Calculated properties

* CaLaGa3O7 (space group Cmm2, #35): HSE calculated electronic band gap 5.0 eV
* Ca7Cd4Sb4Te5 (space group R-3m, #166): r2SCAN+rVV10 calculated electronic band gap 1.1 eV